According to r²SCAN, La2YAl2 (space group P4/mbm) has a R at λ = 450 nm of 55 %, a R at λ = 550 nm of 51 %, a R at λ = 633 nm of 47 % and a R at λ = 650 nm of 48 %.
According to r²SCAN, cubic Ca-Mg-Cu compound CaMgCu4 (space group F-43m) has a real relative permittivity (n² − k²) at 633 nm of -14 and an imaginary permittivity ε″ at 633 nm of 12.